DFT results

Fe6AlSi in P4/mmm | r2SCAN with spin–orbit coupling | magnetic anisotropy constant 0.11 MJ/m³ | magnetic anisotropy energy 0.011 meV per magnetic atom | magnetic anisotropy field 0.15 T | magnetic hardness parameter 0.21 | bound on the energy product 198 kJ/m³
CrAsS in Pca2$_{1}$, No. 29 | r2SCAN with spin–orbit coupling | magnetic anisotropy constant 0.028 MJ/m³ | magnetic anisotropy energy 0.0091 meV per magnetic atom
Fe$_{2}$NbSe$_{3}$ in P2$_{1}$/m, No. 11 | r2SCAN with spin–orbit coupling | magnetic anisotropy constant 0.033 MJ/m³ | magnetic anisotropy energy 0.0085 meV per magnetic atom | magnetic anisotropy field 0.18 T | magnetic hardness parameter 0.44 | bound on the energy product 41 kJ/m³
NiRhPtAl in I$\bar{4}$m2, No. 119 | r2SCAN with spin–orbit coupling | magnetic anisotropy constant 0.36 MJ/m³ | magnetic anisotropy energy 0.12 meV per magnetic atom | magnetic anisotropy field 2.9 T | magnetic hardness parameter 2.13 | bound on the energy product 20 kJ/m³